Calculated properties

formula & symmetry & case & functional & remark & result \\
\hline
orthorhombic Ta$_3$CN$_2$ & Pmm2 & neutral $\mathrm{v_{Ta}}$ center (site 1 of 4), 24-atom cell, from the pure elements & GGA-PBEsol & - & formation energy E$_f$ 5.7 eV \\
orthorhombic HfTiSi$_4$(010) surface & Amm2 & 5.4 Å film & DFT-LDA & - & D(E) averaged from about 0.2 eV below to about 0.2 eV above E$_F$ 0.796 states/eV per atom \\
monoclinic Ge$_4$Si(001) surface & C2/m & 5.5 Å film, hydrogen-capped & DFT-LDA & doubtful: it includes the strain energy of another functional's geometry & E$_{surf}$ with the bulk solid and H$_2$ molecules as reference states 0.194 J m⁻² \\
anatase-type ZrO$_2$(001) surface & - & 10.8 Å film & GGA-PBE & - & avg. NN distance r$_{NN}$ 2.084 Å; vertical distance between the film's topmost and bottommost nuclei 9.101 Å; minimum interatomic distance 2.078 Å \\